Computed values

When SrNbF7 (strontium niobium fluoride) in No. 11 is calculated with r2SCAN, the shear modulus μ is 30.6 GPa, the Young's modulus E is 78.2 GPa, the transverse contraction ratio is 0.28, the mass per unit volume is 4.42 g/cc, the K is 57.9 GPa and the universal anisotropy index A^U is 0.34. When YScSe2 (yttrium scandium selenide) in No. 166 is calculated with r2SCAN, the D(EF) is 0.55 per eV per atom. When RbSeO2Cl in P21/m is calculated with r2SCAN, the mean Bader charge on rubidium atoms is 0.90 e, the mean Bader charge on selenium atoms is 1.85 e, the mean Bader charge on chlorine atoms is -0.59 e and the mean Bader charge on oxygen atoms is -1.08 e. We ran r2SCAN on VPd8Cu2 in C2/m and found that its Cu quadrupolar coupling magnitude is 2.92 MHz and its highest nuclear quadrupole resonance frequency of copper is 1.60 MHz. We ran r2SCAN+U on LiFe(AsO4)(CO3) in No. 1 and found that its closest C–O contact distance is 1.23 angstrom, its closest As–O contact distance is 1.66 angstrom, its closest Fe–O contact distance is 1.86 angstrom and its closest Li–O contact distance is 1.92 angstrom. We ran r2SCAN on the Ni-In compound Ni2In3 in No. 164 and found that its reflectivity at 450 nm is 49 %, its reflectivity at 550 nm is 51 %, its reflectivity at 633 nm is 53 % and its reflectivity at 650 nm is 52 %. When the Mn-Ga compound MnGa5 in No. 140 is calculated with r2SCAN, the mean Bader charge on manganese atoms is 0.16 e and the mean Bader charge on gallium atoms is -0.03 e. When CaSc2Cu4Si4 (calcium scandium copper silicide) in No. 71 is calculated with r2SCAN, the interband part of Im ε(ω) at a photon energy of 3 eV is 16 and the interband part of Im ε(ω) at a photon energy of 5 eV is 9.2. We ran HSE06 on Rb3CuMg2Br9 (rubidium copper magnesium bromide) in No. 12 and found that its maximum absolute local magnetic moment on Cu (atomic-sphere integration) is 0.61 μ_B. We ran r2SCAN+U shifted to the HSE06 gap on Na3MnGa3O8 (sodium manganese gallium oxide) in No. 166 and found that its RI at 589 nm (polarization ⊥ c) is 2.00 and its refractive index along the c axis at 589 nm is 1.83. When MgAlO(PO4) in No. 14 is calculated with r2SCAN + spin-orbit coupling, the valence-band spin splitting is 0.00 meV, the valence-band spin-splitting coefficient α is 0.00 eV Å, the spin-orbit-induced spin splitting in the conduction band is 0.00 meV and the linear spin-splitting coefficient of the conduction band is 0.00 eV Å. We ran r2SCAN+rVV10 on AuSbTe in P3m1 and found that its interband ε2 averaged over 800–2500 nm is 93. We ran r2SCAN on MgZr2Zn2 in P4/mbm and found that its elastic stiffness constant C11 is 147 GPa, its elastic stiffness constant C12 is 53.5 GPa, its elastic stiffness constant C13 is 86.6 GPa, its elastic stiffness constant C33 is 123 GPa, its elastic stiffness constant C44 is 87.8 GPa and its elastic stiffness constant C66 is 64.3 GPa. When Cs2PuCl4F2 in C2/m is calculated with r2SCAN+U, the atomic volume is 30 Å3/atom. When the Sr-Pt-Zn-Ga compound Sr2Pt3Zn4Ga in No. 115 is calculated with r2SCAN, the ε′(633 nm) is -11 and the dielectric loss factor ε″ at 633 nm wavelength is 17. When Y2Pd3AgGe4 in P-4m2 is calculated with r2SCAN, the number of electrons in occupied 4d states per Y atom is 2.0, the mean energy of the filled yttrium 4d states measured from the Fermi level is -2.38 eV, the number of electrons in occupied 4d states per Pd atom is 9.2, the mean energy of the filled palladium 4d states measured from the Fermi level is -3.81 eV, the number of electrons in occupied 4d states per Ag atom is 9.7 and the mean energy of the filled silver 4d states measured from the Fermi level is -5.46 eV. We ran r2SCAN on RhGaSb (rhodium gallium antimonide) in No. 216 and found that its elastic stiffness constant C11 is 160 GPa, its elastic stiffness constant C12 is 107 GPa and its elastic stiffness constant C44 is 24.5 GPa. We ran r2SCAN+U on manganoblödite (Na2Mn(SO4)2·4H2O) and found that its energy above the convex hull is 0.0 meV atom⁻¹ and its mass per unit volume is 2.40 g/cc. When the Sc-Hf-Ir compound Sc2HfIr9 in No. 123 is calculated with r2SCAN, the heat of formation is -0.7 eV per atom. When Rb3AgNp2S6 (rubidium silver neptunium sulfide) in No. 12 is calculated with r2SCAN+rVV10, the heat of formation is -1.5 eV per atom. When Sr3Mg2Zn7 in R-3m is calculated with r2SCAN, the interband part of Im ε(ω) at a photon energy of 0.5 eV is 106, the interband part of Im ε(ω) at a photon energy of 0.75 eV is 61, the interband part of Im ε(ω) at a photon energy of 1 eV is 45, the interband part of Im ε(ω) at a photon energy of 1.25 eV is 34, the interband part of Im ε(ω) at a photon energy of 1.5 eV is 20 and the interband part of Im ε(ω) at a photon energy of 2 eV is 11. We ran r2SCAN on Mn2TaGe (manganese tantalum germanide) in No. 139 and found that its ωp is 3.14 eV, its rms band velocity at the Fermi level is 3.05 ×10⁵ m/s, its resistivity–mean free path product (ρλ) is 15.9 ×10⁻¹⁶ Ω m², its minimum unscreened plasma frequency is 3.01 eV, its max. plasma freq. is 3.40 eV and its resistivity–mean free path product along the best axis is 13.8 ×10⁻¹⁶ Ω m². When Mg3InSn4 in P4/mmm is calculated with r2SCAN, the In 5s contribution to N(EF) in states per eV per In atom is 0.20, the In 5p contribution to N(EF) in states per eV per In atom is 0.25, the Sn 5s contribution to N(EF) in states per eV per Sn atom is 0.079 and the Sn 5p contribution to N(EF) in states per eV per Sn atom is 0.53. When Cs2CuI8 (cesium copper iodide) in No. 2 is calculated with r2SCAN+rVV10, the electron effective mass along a is 0.52 mₑ and the electron mass 19° off the [01−1] direction is 5.8 mₑ.